* WMo2Te2Se4 (No. 156): r²SCAN+rVV10 ab-plane hole mass 0.73 mₑ